Simulation summary

[r2SCAN+rVV10] CaLa₂Se₄ (I4̄2d, No. 122): electron density-of-states effective mass = 0.68 m0, effective density of states at the conduction band edge at 300 K = 1.4e+19 cm^-3, gap to the next-higher conduction band = 0.04 eV, effective mass of a hole (m*h) = 0.86 m0, valence-band density-of-states effective mass = 2.0 m0, NV (300 K) = 6.9e+19 cm^-3
[r2SCAN+U] NiGaCrO₄ (P4₁22, No. 91): electron density-of-states effective mass = 1.1 m0, effective density of states at the conduction band edge at 300 K = 2.7e+19 cm^-3, energy distance to the next-lowest conduction band with the same spin orientation = 0.02 eV, effective mass of a hole (m*h) = 14 m0, valence-band density-of-states effective mass = 20 m0, NV (300 K) = 2.3e+21 cm^-3
[r2SCAN+U] YMnF₇ (P2₁/c, No. 14): electron density-of-states effective mass = 9.0 m0, effective density of states at the conduction band edge at 300 K = 6.8e+20 cm^-3, energy distance to the next-lowest conduction band with the same spin orientation = 0.00 eV, effective mass of a hole (m*h) = 42 m0, valence-band density-of-states effective mass = 21 m0, NV (300 K) = 2.4e+21 cm^-3
[r2SCAN+rVV10] C₈H₉NO₆ (P1̄, No. 2): electron density-of-states effective mass = 4.1 m0, effective density of states at the conduction band edge at 300 K = 2e+20 cm^-3, gap to the next-higher conduction band = 0.32 eV, effective mass of a hole (m*h) = 5.2 m0, valence-band density-of-states effective mass = 6.8 m0, NV (300 K) = 4.5e+20 cm^-3
[r2SCAN+rVV10] K₃SrCd₂Cl₉ (P3̄m1, No. 164): electron density-of-states effective mass = 0.40 m0, effective density of states at the conduction band edge at 300 K = 6.3e+18 cm^-3, gap to the next-higher conduction band = 1.53 eV, effective mass of a hole (m*h) = 1.3 m0, valence-band density-of-states effective mass = 6.4 m0, NV (300 K) = 4.1e+20 cm^-3
[r2SCAN+rVV10] Sr₂TbPaS₆ (P2₁/c, No. 14): electron density-of-states effective mass = 20 m0, effective density of states at the conduction band edge at 300 K = 2.3e+21 cm^-3, gap to the next-higher conduction band = 0.00 eV, effective mass of a hole (m*h) = 2.4 m0, valence-band density-of-states effective mass = 6.0 m0, NV (300 K) = 3.7e+20 cm^-3
[DFT-r2SCAN] Ba2PtF6 (Cmce): electron density-of-states effective mass = 18 m0, effective density of states at the conduction band edge at 300 K = 2e+21 cm^-3, gap to the next-higher conduction band = 0.00 eV, effective mass of a hole (m*h) = 7.5 m0, valence-band density-of-states effective mass = 22 m0, NV (300 K) = 2.6e+21 cm^-3
[DFT-r2SCAN] CaGe₂S₄ (Pnma, No. 62): electron density-of-states effective mass = 1.3 m0, effective density of states at the conduction band edge at 300 K = 3.7e+19 cm^-3, gap to the next-higher conduction band = 0.12 eV, effective mass of a hole (m*h) = 1.2 m0, valence-band density-of-states effective mass = 1.3 m0, NV (300 K) = 3.8e+19 cm^-3
[DFT-r2SCAN] Cs₂Pd(SeO₃)₂ (C2/m, No. 12): electron density-of-states effective mass = 3.4 m0, effective density of states at the conduction band edge at 300 K = 1.6e+20 cm^-3, gap to the next-higher conduction band = 1.75 eV, effective mass of a hole (m*h) = 14 m0, valence-band density-of-states effective mass = 17 m0, NV (300 K) = 1.8e+21 cm^-3
[r2SCAN+rVV10] RaCeAs₂ (R3̄m, No. 166): electron density-of-states effective mass = 20 m0, effective density of states at the conduction band edge at 300 K = 2.2e+21 cm^-3, gap to the next-higher conduction band = 0.05 eV, effective mass of a hole (m*h) = 1.1 m0, valence-band density-of-states effective mass = 4.4 m0, NV (300 K) = 2.3e+20 cm^-3
[r2SCAN+rVV10] PbPaNS2 (P4/nmm): electron density-of-states effective mass = 2.2 m0, effective density of states at the conduction band edge at 300 K = 8.3e+19 cm^-3, gap to the next-higher conduction band = 0.25 eV, effective mass of a hole (m*h) = 1.2 m0, valence-band density-of-states effective mass = 3.2 m0, NV (300 K) = 1.4e+20 cm^-3
[r2SCAN+rVV10] InSnS₃ (P3̄1m, No. 162): electron density-of-states effective mass = 0.19 m0, effective density of states at the conduction band edge at 300 K = 2.1e+18 cm^-3, gap to the next-higher conduction band = 1.20 eV, effective mass of a hole (m*h) = 1.5 m0, valence-band density-of-states effective mass = 6.6 m0, NV (300 K) = 4.3e+20 cm^-3
[DFT-r2SCAN] K₂PuO₂F₄ (C2/m, No. 12): electron density-of-states effective mass = 21 m0, effective density of states at the conduction band edge at 300 K = 2.3e+21 cm^-3, energy distance to the next-lowest conduction band with the same spin orientation = 0.23 eV, energy of the opposite-spin conduction band minimum above the CBM = 0.37 eV, effective mass of a hole (m*h) = 46 m0, valence-band density-of-states effective mass = 20 m0
[r2SCAN+rVV10] Cs4U3NpS12 (Im-3m): electron density-of-states effective mass = 15 m0, effective density of states at the conduction band edge at 300 K = 1.4e+21 cm^-3, energy distance to the next-lowest conduction band with the same spin orientation = 0.00 eV, energy of the opposite-spin conduction band minimum above the CBM = 0.03 eV, effective mass of a hole (m*h) = 0.95 m0, valence-band density-of-states effective mass = 3.0 m0
[r2SCAN+rVV10] Rb₂AgAlAs₂ (Ibam, No. 72): electron density-of-states effective mass = 0.16 m0, effective density of states at the conduction band edge at 300 K = 1.6e+18 cm^-3, gap to the next-higher conduction band = 0.32 eV, effective mass of a hole (m*h) = 0.57 m0, valence-band density-of-states effective mass = 1.0 m0, NV (300 K) = 2.5e+19 cm^-3
[r2SCAN+rVV10] AuSbS₃ (P2₁/c, No. 14): electron density-of-states effective mass = 0.80 m0, effective density of states at the conduction band edge at 300 K = 1.8e+19 cm^-3, gap to the next-higher conduction band = 0.18 eV, effective mass of a hole (m*h) = 1.9 m0, valence-band density-of-states effective mass = 3.4 m0, NV (300 K) = 1.6e+20 cm^-3